Computed values

With optB88-vdW//rev-vdW-DF2, we obtain for the surface reaction CH$_{3}$CH$_{2}$OH* → CH$_{3}$CH$_{2}$O* + H* over Ru(0001) at a chd coverage of 1.9 per nm² (1.59 nm² cell, chd: 1,3-cyclohexadiene) (remark: not checked against measurements) a reaction energy relative to isolated adsorbed species, without coadsorbate interactions of -0.57 eV.
With RPBE//rev-vdW-DF2, we obtain for the reaction SiCH3* + H* → CH4* + Si* on Sc/Si-terminated ScSi(010) (axes c < a < b) (remark: not checked against measurements) a reaction energy relative to isolated adsorbed species, without coadsorbate interactions of -0.58 eV.
Calculations on SiBrCH3(ads) → SiCH3(ads) + Br(ads) on the Mo(110) surface with rev-vdW-DF2 (remark: not checked against measurements) yield a reaction energy relative to isolated adsorbed species, without coadsorbate interactions of -1.82 eV.
With rev-vdW-DF2, we obtain for the reaction C2H5* → C2H4* + H* on Ir(100) (remark: not checked against measurements) a reaction energy relative to isolated adsorbed species, without coadsorbate interactions of -0.59 eV.
With r²SCAN+rVV10//rev-vdW-DF2, we obtain for the reaction cyclo[C(CH3)(CHC(CH3)(O))OSi]* → SiC(CH3)(CHC(CH3)(O))(O)* on Rh(100) (remark: not checked against measurements) a reaction energy relative to isolated adsorbed species, without coadsorbate interactions of 1.84 eV.
With rev-vdW-DF2, we obtain for the reaction SiH4* → SiH3* + H* on Si-terminated TaSi2(10-12) precovered with 7.9 Br per nm² (1.53 nm² cell) (remark: not checked against measurements; the surface itself rearranges; it may split as it lands; an adsorbed state may be short-lived; the layer has a lower arrangement that the search missed; may include a further rebuilding of the surface) a reaction energy relative to isolated adsorbed species, without coadsorbate interactions of 0.57 eV.
Calculations on AlFI$_{2}$* → AlFI* + I* on the Al-terminated D0₂₃ ZrAl$_{3}$(110) surface with optB88-vdW//rev-vdW-DF2 (remark: this method puts whole depositions too far uphill) yield a reaction energy relative to isolated adsorbed species, without coadsorbate interactions of 0.03 eV.
Calculations on AlH(CH$_{3}$)$_{2}$* → Al(CH$_{3}$)$_{2}$* + H* on Al/Ni-terminated NiAl(110) with 2.4 acac per nm² (1.64 nm² cell, acac: acetylacetonate) with RPBE//rev-vdW-DF2 (remark: this method puts whole depositions too far uphill; an adsorbed state may be short-lived; the layer rearranges into a lower form than its reference) yield a reaction energy relative to isolated adsorbed species, without coadsorbate interactions of -0.48 eV.
Calculations on COH(ads) → OH(ads) + C(ads) on the mixed Al/Cu-terminated θ-CuAl$_{2}$(101) surface with optB88-vdW//rev-vdW-DF2 (remark: not checked against measurements; the surface itself rearranges) yield a reaction energy relative to isolated adsorbed species, without coadsorbate interactions of -1.57 eV.
With r²SCAN+rVV10//rev-vdW-DF2, we obtain for the H-transfer step from adsorbed PtHF$_{5}$ to the Pt(111) surface, PtHF$_{5}$* → PtF$_{5}$* + H* (remark: this method puts whole depositions too far uphill) a reaction energy relative to isolated adsorbed species, without coadsorbate interactions of -0.29 eV.
With optB88-vdW//rev-vdW-DF2, we obtain for ligand dissociation Ru(CH$_{3}$NC(CH$_{3}$)NCH$_{2}$)* → Ru* + CH$_{3}$NC(CH$_{3}$)NCH$_{2}$* on the mixed Al/Ru-terminated (110) face of RuAl (remark: this method puts whole depositions too far uphill) a reaction energy relative to isolated adsorbed species, without coadsorbate interactions of 0.10 eV.
Calculations on *AlH$_{2}$(CH$_{3}$) → *AlH$_{2}$ + *CH$_{3}$ on the Al-terminated (10$\bar{1}$1) facet of Ni$_{2}$Al$_{3}$ with rev-vdW-DF2 (remark: this method puts whole depositions too far uphill) yield a reaction energy relative to isolated adsorbed species, without coadsorbate interactions of -0.01 eV.
With r²SCAN on r²SCAN+rVV10 geometries, we obtain for the reaction Si-O + CH3OH → Si-OCH3 + H-O of one molecule with one Si-O bond in Si$_{22}$C$_{22}$O$_{33}$H$_{66}$ model of organosilicate glass (SiCOH) with a methyl-to-silicon ratio of 1 (one typical bond, r = 1.63 Å, θ(Si–O–Si) = 130°, nearest neighbors of attacked Si: 3 O and 1 C, of leaving O: 2 Si) (remark: the same calculation in r2SCAN+rVV10 missed its lab check on reaction energies; the glass is a bond-switching model) an energy change on reaction, starting from the free gas and the gas-free glass (negative when favoured) of 0.37 eV.
Calculations on the etch step (*O)SiF3 + HF(g) + H2O(g) → *OH + H2O(g) + SiF4(g) (HF breaking the last Si-O back bond, with H2O as the proton's relay; once the site has reacted with 2 HF) on (101) face of α-cristobalite SiO$_{2}$ carrying 4.9 NH$_{2}$ per nm² (simulation box with 1.63 nm² in-plane area) with r²SCAN+rVV10 (remark: not checked against measurements; the surface is metastable, as it has a lower form) yield an E$_{rxn}$ (non-interacting products minus non-interacting reactants) of 0.11 eV, an energy of reaction for the most favourable site examined, with reactants and products at infinite separation of -0.06 eV and a ΔE (separated reactants → adsorbed products) of -0.91 eV.
Calculations on ligand dissociation Ti(CH$_{3}$CH(CH$_{3}$)O)* → Ti* + CH$_{3}$CH(CH$_{3}$)O* on the mixed Si/Ti-terminated (0001) face of Ti$_{5}$Si$_{3}$ with optB88-vdW//rev-vdW-DF2 (remark: this method puts whole depositions too far uphill; the program warned about an electronic state) yield a reaction energy relative to isolated adsorbed species, without coadsorbate interactions of -0.47 eV.
Calculations on the reaction Al(CH3)3Cl* + Cu* → Al(CH3)2Cl* + Cu(CH3)* on Al/Cu-terminated η2-CuAl(001) (axes b < c < a) with r²SCAN+rVV10//rev-vdW-DF2 (remark: this method puts whole depositions too far uphill) yield a reaction energy relative to isolated adsorbed species, without coadsorbate interactions of -1.06 eV.
With r²SCAN+rVV10, we obtain for the reaction F* + H* → HF(g) (recombinative desorption) at an adatom and the nearest rest atom (Ge-F and Ge-H) on otherwise clean Si(111)-2×2 with adatoms (1.54 nm² cell) (remark: not checked against measurements) a reaction energy with products at infinite separation of 1.38 eV, a ΔE$_{rxn}$ (adsorbed products, before desorption) of 1.37 eV and an energy required to desorb the gaseous product of 0.01 eV.
With HSE06-D3(BJ)//r²SCAN+rVV10 with a ωB97M-V cluster correction, we obtain for the etch step I(g) → I (on its neighbour Si and a further Si), with the surface's Si-Si parted (the first reaction of I• near the Si-Si back bond of (*Si)2(*SiH)SiI) on H-terminated Si(100)-(2×1), one H per dimer atom (periodic surface cell, 1.18 nm² in area) (remark: not checked against measurements; without the halogen atom's spin-orbit coupling) a ΔE from the separated reactants to the product of -0.23 eV.
Calculations on the reaction Si-Si + CH3OH → Si-OCH3 + H-Si of one molecule with one Si-Si bond in amorphous hydrogenated silicon with 10 at.% hydrogen content (simulated as H$_{12}$Si$_{108}$) (at one 2.43 Å bond picked for a low product, with the attacked Si bonded to 4 Si, and the leaving Si to 4 Si at angles of 62°, 91° and 119° to the bond) with PBE0-D3(BJ) on r²SCAN+rVV10 geometries (remark: the same calculation in r2SCAN+rVV10 missed its lab check on reaction energies; a learned potential made the glass; some cells of the glass have a lower form) yield an energy change on reaction, starting from the free gas and the gas-free glass (negative when favoured) of -1.49 eV.
Calculations on the reaction Te (adatom) + Si (top layer) → Te (top layer) + Si (adatom) (an adatom's exchange into the top layer) on clean Si$_{0.75}$Ge$_{0.25}$(001)-(2×1) at the in-plane lattice constant of Si (−1.0% strain) (slab model with a 2.36 nm² lateral cell) with HSE06-D3(BJ)//r²SCAN+rVV10 (remark: not checked against measurements; a bare dimer is flat rather than buckled in some state; one random arrangement of the alloy) yield an energy change of the reaction of 0.86 eV.
With rev-vdW-DF2//r²SCAN+rVV10, we obtain for the reaction O-H* + O-GaMe2* → (O)2GaMe* + CH4 (later ligand exchange; following O-H* + GaMe3 → O-GaMe2* + CH4; the grafted Ga is bonded to two O of the surface) on amorphous InGaZnO4 with 6.9 OH per nm² (1.16 nm² cell) (remark: not checked against measurements; one patch of a glass that a learned potential made) an E$_{rxn}$ to the isolated products, best site sampled of -0.19 eV.
Calculations on the reaction Mo(CH3NCH2)(N(CH3)2)3* → Mo(N(CH3)2)3* + CH3NCH2* on Mo/Si-terminated tetragonal MoSi2(110) with RPBE//rev-vdW-DF2 (remark: this method puts whole depositions too far uphill) yield a reaction energy relative to isolated adsorbed species, without coadsorbate interactions of -1.26 eV.
With RPBE//r²SCAN+rVV10, we obtain for the etch step (*Ge)(*GeH)2GeBr + Br2(g) → (*Ge)(*GeH)GeBr2 + *GeHBr (Br2 breaking the Ge-Ge chain bond) on Ge(110) with one H bonded to every outermost Ge atom (periodic surface cell, 1.36 nm² in area) (remark: not checked against measurements) an energy of reaction at the most stable site found, referenced to the separated reactants of 0.78 eV.
Calculations on the surface reaction CH$_{3}$CH(CH$_{3}$)NC(CH$_{2}$)NCH(CH$_{3}$)CH$_{3}$_ads → CH$_{3}$CH(CH$_{3}$)NC(CH)NCH(CH$_{3}$)CH$_{3}$_ads + H_ads on CoSi$_{2}$(110), Co/Si termination with rev-vdW-DF2 (remark: not checked against measurements) yield a reaction energy relative to isolated adsorbed species, without coadsorbate interactions of -0.13 eV.
With RPBE//rev-vdW-DF2, we obtain for the reaction SiClI3* → SiI3* + Cl* on Si-terminated Mo5Si3(110) (remark: not checked against measurements) a reaction energy relative to isolated adsorbed species, without coadsorbate interactions of -0.11 eV.